First-principles data

r2SCAN+U fit to orders gives the copper platinum oxide CuPtO2 in Pmna (transition: Néel) a mean-field Néel temperature by the fit to orders of 85 K, a Curie-Weiss temperature by the fit to orders of -85 K, a magnon bandwidth by the fit to orders of 44 meV and a magnon speed by the fit to orders of 15.5 km/s.